Simulation summary

compound, case, functional, remark, result
"α-AlF3(01-12), six-coordinated site", "top Al atom (originally bonded to 6 F) carrying 1 acac (the surface has 1 F fewer), cell area 1.92 nm²", r²SCAN+rVV10, -, Al Bader charge 2.66 e; Σq_Bader over the ligands -0.81 e; outward displacement of the Al atom -0.07 Å; shortest bond length between the Al atom and the surface 1.79 Å; number of bonds still linking the Al atom to the surface 5
Al on N's site in a stack of amorphous ZrO2 between TiN(001) electrodes with 5.2 more O per nm², "interface 1, 1.8 Å from the electrode's outer plane, site bound to 5 Ti, 8.6×10¹³ /cm²", LAK, one site in one model; the defect moves or rebonds away from this site; includes another atom's leaving its site, Bader charge on Al 2.59 e